## Sn3Ge13 (Cm, #8), Sb atom occupying a Sn lattice site (Sb_Sn) (site 1 of 3), 1 in 6
r2SCAN results
remark: doubtful
substitution energy: 0.23 eV

## CrPt2Al4 (C2/m, #12), Si atom occupying an Al lattice site (Si_Al) (11-fold site), 1 in 24
HSE06 results
substitution energy: 1.07 eV